Computed values

| Crystal | Symmetry | Case | Functional | Remark | Result |
|---|---|---|---|---|---|
| ScAsS2 | P1 | - | r2SCAN | - | calculated minimum direct energy gap 1.521 eV |
| Nb4AlGeC2 | P-6m2 | - | rSCAN | doubtful: it includes the strain energy of another functional's geometry | ΔEf -0.64 eV per atom |
| Nb4W3Al | Pmmm | - | r2SCAN+SOC | - | volume per atom 16.8 A^3/atom |
| Sc2In2S | R-3m | -0.5% uniaxial strain along [11-20] | r2SCAN | - | mean strain normal to the load axis 0.124 % |